ZrMo2Se8 (space group #12) by DFT (LDA) => density of states within about 0.4 eV of the Fermi level 0.563 states/eV per atom
Na3TaSe3Te (space group #36) by DFT-PBEsol => energy of formation -0.84 eV per atom
CrMn2I6 (space group #12), (001) biaxial strain, ε = +0.5% by PBEsol+DMFT => calculated band gap 1.14 eV
MgHg2Be2Te5 (space group #160) by DFT-r2SCAN => hole mass (harmonic mean over directions) 0.271 m_e
TaIrNi2 (space group #123) by r2SCAN+SOC => density of states within about 0.2 eV of the Fermi level 0.360 states/eV per atom
CoAg4Cu3 (space group #156) by DFT-PBEsol => net moment 0.21 μB per atom
Zr4Se5S3 (space group Pm) by r2SCAN+D3(BJ) => volume 24.9 Å³ per atom
Cs2CeI6 (space group #225) by DFT-PBEsol => Poisson's ratio (Hill average) 0.303, longitudinal speed of sound in a polycrystal 1.911 km/s, transverse speed of sound in a polycrystal 1.017 km/s, elastic Debye temperature 95.11 K
Cs5AuCl4 (space group #12) by WC => hole mass (harmonic mean over directions) 4.508 m_e
TiFeCoGe (space group #216) by WC => net moment 0.25 μB per atom
ZnTl3AsSe4 (space group #1), (001) biaxial strain, ε = -0.5% by DFT-PBEsol => volume 27.9 Å³ per atom
In2GaAlSb2As2 (space group #8), uniaxial [001] strain of +0.8% by PET-OMat-S+D3(BJ) (machine-learned potential) => energy relative to the unstrained cell 0.366 meV/atom, uniaxial stress, positive in tension 0.530 GPa
BaRhIrSn2 (space group #119), (100) biaxial strain, ε = +1.2% by DFT-HSE06 => density of states within about 0.2 eV of the Fermi level 0.254 states/eV per atom, energy relative to the unstrained cell 2.538 meV/atom, mean in-plane stress, positive in tension 1.428 GPa
TiWS2Se2 (space group #164), at the lattice parameters of NbWS2Se2 by HSE06+D3(BJ) => calculated band gap 0.00 eV
Sn5C3Si2 (space group #44) by DFT-r2SCAN => density of states within about 0.2 eV of the Fermi level 0.259 states/eV per atom
MoPO5 (space group #15), P = 4 GPa by DFT-HSE06 => largest spin moment on one atom 0.874 μB